When double perovskite Ba2MgO6Te is calculated with r2SCAN+rVV10, the mean atomic volume is 13.3 Å³ per atom.
When Nb2RuTa3(011) [Imma, no. 74] is calculated with r2SCAN, the γ_surf is 2.83 J/m².
When Bi2CaSe4 [P2/m, no. 10] is calculated with HSE06, the ΔE_f is -0.85 eV per atom.
We ran r2SCAN on Au4La3 [R-3, no. 148] and found that its bulk modulus K is 75 GPa.
When pyrite-type MgSe2 [Pa-3, no. 205] is calculated with r2SCAN, of the electrons alone, at long wavelengths, the refractive index is 2.547 and the Δn is 0.000.
When BiIn7O28V8 [C2, no. 5] is calculated with r2SCAN, the ΔE_f is -2.23 eV per atom.
We ran r2SCAN on Mg5Tc2 [I4/mmm, no. 139] and found that its calculated density is 3.95 g/cm^3, its formation energy ΔE_cp relative to the most competing phases is 30 meV/atom, its cohesive energy of the solid is 3.00 eV per atom and its total DOS at the Fermi energy is 0.38 per eV per atom.
When Sn3Ta13 [Amm2, no. 38] is calculated with r2SCAN, the bulk modulus K is 187 GPa.
We ran r2SCAN+rVV10 on spinel CdLu2Se4 and found that its computed band gap E_g is 1.05 eV.
When BiCuTe2 [Pnma, no. 62] is calculated with r2SCAN+rVV10, the calculated density is 7.38 g/cm^3, the formation energy ΔE_cp relative to the most competing phases is 50 meV/atom and the cohesive energy of the solid is 3.06 eV per atom.
When the (221) surface of Mg7Pd2Ga2 [C2/m] is calculated with r2SCAN, the γ_surf is 0.91 J/m².
We ran r2SCAN on CdMgS4Zn2 [I-42m, no. 121] and found that its shallow-donor binding energy in the hydrogenic effective-mass approximation is 49.1 meV, its orbit radius of a donor electron in the hydrogenic model is 18.0 Å and its static dielectric constant for point-charge screening is 8.1.
When O36Pt17Si [P-3m1, no. 164] is calculated with optB86b-vdW, the magnetic moment per atom is 0.00 μB per atom.
We ran r2SCAN on Zn3Ti2O7 [Cmc21] and found that its ΔE_f is -2.42 eV per atom.
When Nb3Sb2Te5(211) [Pm-3m, no. 221] is calculated with r2SCAN, the γ_surf is 0.83 J/m².
We ran r2SCAN+rVV10 on Ag2Al2TeSe3 [C2] and found that its mean atomic volume is 25.7 Å³ per atom.